1. polar orthorhombic (Pca21) HfO2, (111) film at -3% biaxial strain, uniform polarization reversal through the tetragonal structure: r2SCAN+rVV10 (remark: the tetragonal structure is distorted) mean anion displacement relative to the cations 0.610 angstrom, path-averaged effective charge of an anion -1.96 e